First-principles data

According to HSE, Pb2Fe2OS2F2 (I4/mmm) has an atomic volume of 16.8 Å³ per atom. According to GGA-PBEsol, MgGa2SiN4 (I-42m) has an atomic volume of 11.0 Å³ per atom. According to HSE, Sc2S (P4/nmm) ((100)-plane biaxial strain: -0.75%) has an atomic volume of 20.2 Å³ per atom. At the HSE level, ScRuCo2C (P4/mmm) (+1% biaxial strain in the (001) plane) (remark: doubtful) shows a minimum optical phonon frequency ω_min at the Γ point (imaginary modes negative) of 159.7 cm⁻¹. According to r²SCAN, Rb2AuCuTe2 (P-6m2) has a ΔHf of -0.72 eV/atom. At the PET-OMat-S (machine-learned potential) level, AlGeP (P3m1) (remark: without LO-TO splitting) shows a highest-frequency Γ mode without LO–TO splitting of 425 cm⁻¹. At the r²SCAN level, BaSrSi (Pnma) shows an atomic volume of 36.2 Å³ per atom. According to GGA-PBEsol, Sr2CaAu3Si6 (C2/m) (lattice fixed to that of Sr2CaPd3Si6) has a nearest-neighbor distance averaged over all atoms of 2.627 Å and an average distance from the Au site to its 6 nearest neighbors of 2.511 Å. At the GGA-PBEsol level, YBiO2S (P3m1) shows an elastic modulus C13 of 85.22 GPa, an elastic modulus C33 of 183.6 GPa, an elastic modulus C44 of 68.60 GPa, a Poisson's ratio (Voigt–Reuss–Hill average) of 0.300, a polycrystalline longitudinal sound velocity of 5.181 km s⁻¹ and a transverse sound velocity vt of the polycrystalline aggregate of 2.767 km s⁻¹. According to LDA, WRuAl2 (I4/mmm) (lattice fixed to that of WRuNi2) has a density of states N(E) averaged over approximately EF ± 0.2 eV of 0.573 states/eV per atom and an average Fermi velocity of 6.363 10⁵ m/s. At the rVV10 level, Ti2SSeTe2 (P3m1) (remark: doubtful: the cell is unstable against strain in DFT) shows an elastic modulus C11 of 15.53 GPa, an elastic modulus C12 of 89.76 GPa, an elastic modulus C13 of 18.70 GPa, an elastic modulus C33 of 43.55 GPa and an elastic modulus C44 of 4.29 GPa. According to r²SCAN, La2AgSi3 (P-6m2) has a ΔHf of -0.66 eV/atom. At the HSE level, CdCN2 (I-42d) ((100)-plane biaxial strain: -0.75%) shows a unit-cell parameter c of 5.564 Å, a theoretical density of 3.710 g/cm3, a nearest-neighbor distance averaged over all atoms of 1.466 Å, a min. N–1NN distance of 1.221 Å, a distance from nitrogen to the furthest atom in its first coordination sphere of 1.221 Å and a strain component in the direction normal to (100) of 1.401 %. At the GGA-PBEsol level, IrRhCuSi (F-43m) shows a density of states N(E) averaged over approximately EF ± 0.2 eV of 0.351 states/eV per atom, an average Fermi velocity of 6.120 10⁵ m/s, a VRH shear modulus G of 92.01 GPa, a Hill-averaged Young's modulus of 247.9 GPa, an elastic modulus C11 of 375.2 GPa and an elastic modulus C12 of 218.4 GPa. At the SevenNet-l3i5+D3(BJ) (machine-learned potential) level, CaSb2S4 (R-3m) shows a ΔHf of -0.88 eV/atom. At the LAK level, FeIn (P6/mmm) shows a density of states N(E) averaged over approximately EF ± 0.2 eV of 0.485 states/eV per atom, a spin polarization near the Fermi level of -46.39 % and a maximum spin magnetic moment on a single atom of 2.808 μB. At the r²SCAN level, Cd2Hg3S3Se2 (Imm2) (+2.4% biaxial strain in the (001) plane) (remark: without LO-TO splitting) shows a highest-frequency Γ mode without LO–TO splitting of 256 cm⁻¹. According to MACE-MPA-0 (machine-learned potential), Ba3Ti2S6 (I4/mmm) (+1% (001) biaxial strain, out-of-plane dimension fixed) (remark: without LO-TO splitting) has a highest-frequency Γ mode without LO–TO splitting of 318 cm⁻¹. According to r2SCANh, 2H-CrS2 has a calculated minimum direct band gap of 1.570 eV. According to optB88-vdW+U, CrN2 (P63/mmc) has a minimum optical phonon frequency ω_min at the Γ point (imaginary modes negative) of 214.7 cm⁻¹. According to PET-OMAD-S (machine-learned potential), MgLi2SnTe4 (I-4) (remark: without LO-TO splitting) has a highest-frequency Γ mode without LO–TO splitting of 333 cm⁻¹. At the r2SCAN+SOC level, Na3Sr3AsSb2 (P-62m) (at 1.5 gigapascals) shows a calculated minimum direct band gap of 1.471 eV. According to ωB97X, MgLa2GeO6 (R-3) has a calculated bandgap energy of 11.38 eV. At the r²SCAN level, SnHfSi2O8 (Cmm2) (on the lattice of SnGeSi2O8) shows a nearest-neighbor distance averaged over all atoms of 1.787 Å and an average distance from the Hf site to its 6 nearest neighbors of 2.001 Å. At the r²SCAN level, AgZn2Ga (R3m) shows a minimum optical phonon frequency ω_min at the Γ point (imaginary modes negative) of 55.86 cm⁻¹. According to r²SCAN, In3Al2AsSb4 (R3m) (lattice fixed to that of In3Ga2AsSb4) has a nearest-neighbor distance averaged over all atoms of 2.669 Å and an average distance from the Al site to its 4 nearest neighbors of 2.670 Å. At the PET-MAD-S 1.6 (machine-learned potential) level, Ga3Al3As2Sb4 (P3m1) shows a minimum optical phonon frequency ω_min at the Γ point (imaginary modes negative) of 32.04 cm⁻¹. According to r2SCAN+D3(BJ), Hf2PtSe3STe2 (Cm) ((001)-plane biaxial strain: +3%) has an E_strain of 16.90 meV atom⁻¹ and a mean in-plane normal stress in the tension-positive convention of 3.442 GPa. According to MN15, ZrNH (F-43m) has a calculated bandgap energy of 4.33 eV. At the LDA level, La6MoO12 (R-3) (remark: doubtful: it includes the strain energy of another functional's geometry) shows a ΔHf of -3.56 eV/atom. According to PET-OMat-S (machine-learned potential), Na2HgBr2I2 (P1) has an incompressibility of 6 GPa. At the revTPSS level, Cu3Al5 (Cmm2) (remark: doubtful) shows a density of states N(E) averaged over approximately EF ± 0.2 eV of 0.318 states/eV per atom.